1. SiH4(ads) → SiH3(ads) + H(ads) on TiSi(210) (Si termination, b < c < a setting): optB88-vdW//rev-vdW-DF2 (remark: the same calculation in rev-vdW-DF2 missed its lab check) activation energy (Ea) relative to the adsorbed reactant state 0.30 eV, transition-state level on the energy profile, with the gas-phase reactant as zero -0.74 eV
2. magnesium monoxide in Fm-3m, vacancy on the oxygen sublattice, in its lowest form at each charge: DFT-HSE06 (remark: not checked against measurements) Ω_rel at q = 0 2.2 Å^3, dE_f/dε for biaxial strain in the (001) plane, tension positive, q = 0 -31 meV/%, ∂E_form/∂ε for [110] uniaxial loading with free lateral relaxation, tensile strain positive, charge 0 -15 meV/%
3. (100)-(2×1) Si0.5Ge0.5 with one F on each dimer atom, etch step F(g) → F (on the site's own Ge), with none of the surface's bonds parted (the first reaction of F• near the Ge-Ge back bond of (*Ge)2GeF2; once the site has reacted with 1 F2), 1.22 nm² cell: rev-vdW-DF2//r²SCAN+rVV10 (remark: r2SCAN+rVV10 missed its lab check on barriers; a barrierless path may exist; another bond may react more easily; its electronic state is in doubt; one random arrangement of the alloy; semilocal DFT tends to lower or remove radicals' barriers; the etchant has already bound at the start; the saddle covers only part of the step; the saddle may be that of another motion) reverse barrier 0.16 eV
4. product complex of the gas-phase protolysis CoCp(CO)2 + HCOOH → Co(HCOO)(CO)2 + CpH, singlet: ωB97X-D3(BJ) ΔS with respect to the free reactants at 298 K and 1 bar -186.1 J/(mol K), net Hirshfeld charge on the first reactant moiety 0.35 e
5. amorphous InGaZnO4 with 6.9 OH/nm², reaction Hf(NMe2)4 → Hf(NMe2)3* + NMe2* (Hf(NMe2)4 = tetrakis(dimethylamido)hafnium), 1.16 nm² cell: r²SCAN+rVV10 (remark: not checked against measurements; one patch of a glass that a learned potential made; the slab has a lower form) reaction energy with the products still adsorbed, referenced to the separated reactants -1.89 eV
6. amorphous Si3N4 with 4.3 NH2 and 4.3 NH per nm², H2O adsorbed on a full inhibitor layer of acetylacetone (enol) (bound by Hacac + NH2* → C5H7O2* + NH3; 3.4 per nm²), 1.16 nm² cell, gas at 10 Pa: transition-state theory on ωB97M-V//r²SCAN+rVV10 (remark: r2SCAN+rVV10 missed its lab check on layers' densities and losses; one patch of a glass that a learned potential made; the slab has a lower form) base-10 logarithm of the equilibrium fractional coverage of the intact adsorbate at 250 °C, without reactions -8.4
7. gas-phase reaction BiEt → Bi + Et: r²SCAN-D4//PBE0-D3(BJ) (remark: not checked against measurements) reaction enthalpy for bond cleavage at 298 K 136.9 kJ/mol
8. CH adspecies on the Si termination of TaSi2(10-12): RPBE//rev-vdW-DF2 (remark: the same calculation in rev-vdW-DF2 missed its lab check) ΔEf [CH4(g)/H2(g) reference] 1.11 eV
9. Mn substituting for Cu at the (101)[010] symmetric tilt grain boundary in θ-CuAl2, 1.08 solute atoms per nm²: PBEsol + Landauer transport (remark: the same calculation in r2SCAN missed its lab check on pure metals' clean boundaries; a lower structure of the clean boundary exists; the solute hardly binds there; the solute's site lies off the boundary plane; what a magnetic solute adds depends strongly on the functional; the functionals differ on the solute's moment; may not be converged) spin-up resistance-area product 1.38 fΩ m², RA_↓ 1.65 fΩ m²
10. Al3Sc in Pm-3m, Cu migration by the vacancy mechanism, on Al's site, paired with a vacancy of Al, rich limits set by the pure elements or spontaneous vacancies, ignoring other compounds: PBEsol on r²SCAN geometries (remark: the same calculation in r2SCAN missed its lab check; diffusion in real samples may be far faster) Ea for diffusion, equilibrium cv, Al-rich 2.76 eV, Ea for diffusion, equilibrium cv, Sc-rich 2.13 eV
11. gas-phase silylation MoCp(CO)2(NO) + SiH4 → Mo(SiH3)(CO)2(NO) + CpH: ωB97M-V//ωB97X-D3(BJ) (remark: not checked against measurements) H(products) − H(reactants) at 298 K 270.2 kJ/mol, Gibbs free energy of reaction at 100 °C and 1 bar 254.7 kJ/mol, Gibbs free energy of reaction at 200 °C and 1 bar 250.2 kJ/mol, Gibbs free energy of reaction at 300 °C and 1 bar 245.6 kJ/mol, Gibbs free energy of reaction at 400 °C and 1 bar 240.9 kJ/mol
12. reaction Ru(Me-amd)2* + O* → Ru(CH3NC(CH2)NCH3)(Me-amd)* + OH* on Ru(10-11), Me-amd: N,N'-dimethylacetamidinate: rev-vdW-DF2 (remark: this method missed its lab check; a lower path, on which other bonds change too, may exist) Ea relative to separately adsorbed reactants 1.44 eV
13. near-surface O out-diffusion in Rh(110), 1.6 O atoms/nm², from its most stable site 2.15 to 4.3 Å deep to that up to 2.15 Å deep: BEEF-vdW on rescaled rev-vdW-DF2 geometries overall energy barrier without zero-point correction 1.00 eV
14. IrTaSi in Pnma, r2SCAN structure, axes b < a < c: r²SCAN + spin-orbit coupling Sharvin conductance per unit area through the (111) plane 0.152 ×10¹⁵ S/m²
15. gas-phase dissociative electron attachment e⁻ + GeCl3(Me-amd) → GeCl3 + Me-amd⁻, Me-amd: N,N'-dimethylacetamidinato: r²SCAN-D4//ωB97X-D3(BJ) (remark: not checked against measurements) thermochemical threshold at 0 K 1.48 eV
16. the gas-phase ion-pair formation e⁻ + Ta(NEt)Br3 → Ta(NEt)Br2⁺ + Br⁻ + e⁻: PBE0-D3(BJ)//ωB97X-D3(BJ) (remark: not checked against measurements) thermochemical threshold at 0 K 8.56 eV